DFT results

[BEEF-vdW] WMoB (space group P4/mbm): density of states within about 0.4 eV of the Fermi energy = 0.593 states/eV per atom
[DFT-r2SCAN] Ga2CuRh2MnTi2 (space group P-4m2): density of states within about 0.4 eV of the Fermi energy = 0.362 states/eV per atom
[r²SCAN+SOC] ordered CaCu2Si0.5Ge0.5 (space group P-3m1), Li incorporated on the Cu sublattice (next to 3 Cu and 3 Si), 1 in 16: density of states within about 0.4 eV of the Fermi energy = 0.348 states/eV per atom
[DFT-PBEsol] CuInHfO4 (space group Pmc21), Ti substituting for Hf, 1 in 4: density of states within about 0.4 eV of the Fermi energy = 0.188 states/eV per atom, near-E_F spin polarization = -8.87 %, total magnetic moment per cell = 0.293 μB, maximum local spin moment = 0.108 μB
[DFT (LDA)] Fe2Co (space group P-3m1): density of states within about 0.4 eV of the Fermi energy = 1.077 states/eV per atom, near-E_F spin polarization = -29.00 %, maximum local spin moment = 2.417 μB
[HSEsol] Cu6CaAs2 (space group P4/mmm), neutral As-on-Cu antisite (12-fold site), 36-atom cell: density of states within about 0.4 eV of the Fermi energy = 0.214 states/eV per atom
[DFT-r2SCAN] BiCu6O8 (space group Fm-3m), neutral O self-interstitial, 30-atom cell: density of states within about 0.4 eV of the Fermi energy = 0.591 states/eV per atom
[r²SCAN+D3(BJ)] 6R-TaSe2, P incorporated on the Se sublattice (site 4 of 4), 6.25% P (remark: doubtful: the cells may differ in a second way, such as a distortion that only some of them made, so their differences needn't come from the stated change): density of states within about 0.4 eV of the Fermi energy = 0.494 states/eV per atom